Simulation summary

1. second saddle point on the aqueous H3PO4 pathway breaking the W-N bond of WO2(OH)-NHWO2OH, a cluster model of a surface-oxidised nitride of W, 3 further explicit waters, etchant at 1 mol/L, a path on which the metal first binds the new group; at this point: W-O forms: B3LYP-D4/C-PCM W–N distance to the leaving group 2.197 Å, magnitude of the unstable-mode frequency 96 1/cm, length of the forming W–O bond 2.840 Å, ∠(incoming group···central atom–leaving group) 72 °